Calculated properties

Compound, Space group, Case, Theory, Result
RbLiSe, "P4/nmm, #129", on the lattice of KLiSe, LDA, c33 69.63 GPa; c44 6.88 GPa; Poisson's ratio (Voigt–Reuss–Hill average) 0.337; longitudinal acoustic velocity (polycrystalline average) 3.855 km s⁻¹; polycrystalline transverse sound velocity 1.911 km s⁻¹; Debye temperature (elastic) 226.1 K
ordered AgAl0.5In0.5, "R3m, #160", -, r2SCAN, DOS within ~0.2 eV of EF 0.286 states/eV per atom; Fermi-surface average of vF 12.26 10⁵ m/s; directionally averaged bare plasma frequency 7.731 eV; free-carrier plasma energy in the ab plane 7.994 eV; Drude ħω_p (c-axis component) 7.177 eV; (ρλ)_avg over directions 10.54 10⁻¹⁶ Ω m²
BaMgIn2, "Fm-3m, #225", -, vdW-DF-cx, atomic volume 30 Å^3/atom
MoGeO2, R-3m, -3% uniaxial strain along [11-20], SevenNet-0 (machine-learned potential), E(ε) − E(0) 1.953 meV/atom; uniaxial normal stress (compression negative) -1.690 GPa